Simulation summary

the study of doping limits (r²SCAN, against HSE06's band edges) gives BiGaTeO$_6$ (space group P312) a p-type Fermi-level pinning energy above the valence-band maximum of 0.73 eV and an E$_{CBM}$ − E$_{pin}$ for n-type doping of 1.08 eV.
the study of doping limits (r²SCAN, against HSE06's band edges) gives Bi2Mg4O9 (space group P-3c1) a p-type Fermi-level pinning energy above the valence-band maximum of 1.42 eV.
the study of doping limits (r²SCAN, against HSE06's band edges) gives Cu$_5$Sc$_3$In$_2$O$_{10}$ (space group C222$_1$) a p-type Fermi-level pinning energy above the valence-band maximum of -0.31 eV.
the study of doping limits (r²SCAN+rVV10, against HSE06's band edges) gives Na2SeS (space group P-3m1) a p-type Fermi-level pinning energy above the valence-band maximum of -0.57 eV.